Simulation summary

Ti4ScB6C2 [#166] | phonons alone in r²SCAN, at 300 K | electron MFP at 300 K from r²SCAN: 22.9 nm
Mo4Ge3Si [R3] | phonons alone in r²SCAN, at 300 K | electron MFP at 300 K from r²SCAN: 1.5 nm